formula	symmetry	system	method	remark	result
Co9Ge4B2	I-42m	interstitial F	r2SCAN	-	binding energy for single-F insertion 0.55 eV; ΔV_rel(F_i) 18.3 Å^3; change in total magnetic moment of the cell on adding one F atom 4.99 μB
HfTi2N4	#63	interstitial fluorine atom (F_i)	r2SCAN	with one N atom pushed out of its site, with the framework broken	binding energy for single-F insertion 1.71 eV
HgSb2	P-3m1	interstitial F	r2SCAN	-	binding energy for single-F insertion 2.32 eV; ΔV_rel(F_i) 27.2 Å^3; change in total magnetic moment of the cell on adding one F atom 0.00 μB
orthorhombic BeSiN2	#33	interstitial fluorine atom (F_i)	SCAN	-	binding energy for single-F insertion -2.28 eV; ΔV_rel(F_i) 12.5 Å^3; change in total magnetic moment of the cell on adding one F atom 1 μB
BaMg3Ga2	#12	interstitial fluorine atom (F_i)	MS2	-	binding energy for single-F insertion 4.58 eV; ΔV_rel(F_i) 7.8 Å^3; change in total magnetic moment of the cell on adding one F atom 0.00 μB
Sc4ZrN5	#71	interstitial fluorine atom (F_i)	r2SCAN	-	binding energy for single-F insertion 0.48 eV; ΔV_rel(F_i) 12.3 Å^3; change in total magnetic moment of the cell on adding one F atom 0.00 μB
Ta3Ga2N	#213	interstitial fluorine atom (F_i)	PBEsol	-	binding energy for single-F insertion 0.24 eV; ΔV_rel(F_i) 11.0 Å^3; change in total magnetic moment of the cell on adding one F atom 0.00 μB
Gd2TiO5	Pnma	interstitial F	r2SCAN	-	binding energy for single-F insertion 1.37 eV; ΔV_rel(F_i) 1.5 Å^3; change in total magnetic moment of the cell on adding one F atom 0.99 μB
rutile TiO2	#136	interstitial fluorine atom (F_i)	r2SCAN	with the framework broken	binding energy for single-F insertion -1.27 eV
pseudowollastonite-type SrSiO3	-	interstitial fluorine atom (F_i)	r2SCAN	-	binding energy for single-F insertion 0.80 eV; ΔV_rel(F_i) 9.0 Å^3; change in total magnetic moment of the cell on adding one F atom 1 μB
Hg2BeTe3	Cmc21	interstitial F	r2SCAN+rVV10	may include the filling of a band	binding energy for single-F insertion 3.01 eV
Zr3Al3C	Fd-3m	interstitial F	r2SCAN	-	binding energy for single-F insertion 3.43 eV; ΔV_rel(F_i) 1.4 Å^3; change in total magnetic moment of the cell on adding one F atom 0.00 μB
Co7Ga3	#12	interstitial fluorine atom (F_i)	r2SCAN	with a doubt in its output	binding energy for single-F insertion -0.69 eV
Pt3Sn2Sb4	Pm	interstitial F	r2SCAN	with the framework broken	binding energy for single-F insertion 2.51 eV
Ni5Ge2	P63cm	interstitial F	PBEsol	with one Ni atom pushed out of its site	binding energy for single-F insertion 0.31 eV; ΔV_rel(F_i) 8.4 Å^3
MgHf3N	#63	interstitial fluorine atom (F_i)	r2SCAN	-	binding energy for single-F insertion 3.87 eV; ΔV_rel(F_i) 4.6 Å^3; change in total magnetic moment of the cell on adding one F atom 0.00 μB
Sc6Sb5Te	C2/m	interstitial F	r2SCAN+rVV10	-	binding energy for single-F insertion 2.76 eV; ΔV_rel(F_i) 10.3 Å^3; change in total magnetic moment of the cell on adding one F atom 0.00 μB
Co8Ga	#139	interstitial fluorine atom (F_i)	r2SCAN	-	binding energy for single-F insertion -0.73 eV; ΔV_rel(F_i) 14.2 Å^3; change in total magnetic moment of the cell on adding one F atom 0.82 μB
Sc4CN	P2/m	interstitial F	r2SCAN	-	binding energy for single-F insertion 5.39 eV; ΔV_rel(F_i) 6.6 Å^3; change in total magnetic moment of the cell on adding one F atom 1.07 μB
Zr6As2O	#12	interstitial fluorine atom (F_i)	r2SCAN	-	binding energy for single-F insertion 3.73 eV; ΔV_rel(F_i) 3.0 Å^3; change in total magnetic moment of the cell on adding one F atom 0.00 μB
Ca2ZnGa3	#8	interstitial fluorine atom (F_i)	r2SCAN	-	binding energy for single-F insertion 4.09 eV; ΔV_rel(F_i) 12.5 Å^3; change in total magnetic moment of the cell on adding one F atom 0.00 μB
ordered ZnTe0.25Se0.75	#160	interstitial fluorine atom (F_i)	r2SCAN	-	binding energy for single-F insertion 2.04 eV; ΔV_rel(F_i) 3.7 Å^3; change in total magnetic moment of the cell on adding one F atom 0.00 μB
Zr4MoC5	R-3m	interstitial F	PBEsol	with one C atom pushed out of its site	binding energy for single-F insertion 2.35 eV; ΔV_rel(F_i) 15.8 Å^3
D022 TiAl3	#139	interstitial fluorine atom (F_i)	r2SCAN	-	binding energy for single-F insertion 1.42 eV; ΔV_rel(F_i) 13.8 Å^3; change in total magnetic moment of the cell on adding one F atom 0.00 μB
ordered TiGe0.5Si1.5	#59	interstitial fluorine atom (F_i)	r2SCAN	-	binding energy for single-F insertion 0.07 eV; ΔV_rel(F_i) 17.3 Å^3; change in total magnetic moment of the cell on adding one F atom 0.00 μB
Mo8Ga41	R-3	interstitial F	r2SCAN	with the framework broken	binding energy for single-F insertion 3.31 eV
Mo3Zn2N	#213	interstitial fluorine atom (F_i)	r2SCAN	-	binding energy for single-F insertion 0.30 eV; ΔV_rel(F_i) 12.0 Å^3; change in total magnetic moment of the cell on adding one F atom 0.00 μB
ordered Mg0.25Cd0.75Te	#38	interstitial fluorine atom (F_i)	r2SCAN+rVV10	may include the filling of a band	binding energy for single-F insertion 3.07 eV
Ga2SiTe	#122	interstitial fluorine atom (F_i)	r2SCAN+rVV10	may include the filling of a band	binding energy for single-F insertion 2.24 eV
ZnTi4N3	#194	interstitial fluorine atom (F_i)	r2SCAN	-	binding energy for single-F insertion 3.60 eV; ΔV_rel(F_i) 3.6 Å^3; change in total magnetic moment of the cell on adding one F atom 0.00 μB
Ta3AlC	#63	interstitial fluorine atom (F_i)	r2SCAN	-	binding energy for single-F insertion 1.41 eV; ΔV_rel(F_i) 8.2 Å^3; change in total magnetic moment of the cell on adding one F atom 0.00 μB
Ta2NbC2	C2/c	interstitial F	r2SCAN	-	binding energy for single-F insertion 1.59 eV; ΔV_rel(F_i) 6.4 Å^3; change in total magnetic moment of the cell on adding one F atom 0.00 μB